hybrid DFT (HSE06) predicts that rhombohedral K₂SrSnBr₆ (space group R3) has a theoretical widest DOS gap near the Fermi level EF of 4.168 eV and a theoretical E_gap (HOMO-LUMO) of 4.168 eV.

DFT-PBEsol predicts that tetragonal ZrTa₂Nb₃ (space group P4/mmm) has a c33 of 221.2 GPa, a c44 of 33.98 GPa, a ν (Hill average) of 0.389, a polycrystalline P-wave velocity of 4.396 km s⁻¹, a shear sound speed (polycrystalline) of 1.873 km s⁻¹ and a Debye characteristic temperature from elastic data of 239.3 K.

DFT (r2SCAN) predicts that the (101) face of tetragonal LaSc₅Zn₄ (space group P4/mmm) (9.8 Å film) has a work function φ of 3.5 eV.

DFT (r2SCAN) gives a silver dopant on a magnesium site (Ag_Mg) in tetragonal Ca₂MgPt₄Al₃ (space group P4̄m2) (1 in 4) a substitution energy E_sub of 1.0 eV.

SCAN gives ZrNb2Si2C5 (space group P3m1) a density of states within about 0.4 eV of the Fermi energy of 0.268 states/eV per atom.

MS1 gives monoclinic Ba₅As₂ (space group C2/c) (remark: doubtful: it includes the strain energy of another functional's geometry) a ΔEf of -0.8 eV/atom.

SG4 predicts that a neutral zinc monovacancy (V_Zn) in tetragonal TaCu₃Zn₂ (space group P4/mmm) (24-atom cell, from the pure elements) (remark: doubtful: it includes the strain energy of another functional's geometry) has a defect formation energy of 1.8 eV.

hybrid DFT (HSE06) gives a slab cut parallel to the (001) plane of Ir₂NiGe₄ (about 11 Å thick (on the ordered crystal's own axes), with Ru for the outermost Ir) a theoretical E_gap of 0.0 eV.

vdW-DF2 predicts that tetragonal Ca₄Mg (space group P4̄2₁c) has a density of states within about 0.2 eV of the Fermi energy of 1.339 states/eV per atom.

DFT (r2SCAN) predicts that the (001) face of orthorhombic LaRhIn₂ (space group Cmcm) (4.0 Å film) has a work function φ of 3.8 eV.

hybrid DFT (HSE06) gives monoclinic ordered In₀.₆Ga₀.₄Te (space group C2/m) a ΔEf of -0.3 eV/atom.

DFT-PBEsol gives a neutral aluminum monovacancy (V_Al) (next to 3 N) in monoclinic Al₅N₄As (space group Cm) (30-atom cell) a density of states within about 0.4 eV of the Fermi energy of 0.182 states/eV per atom.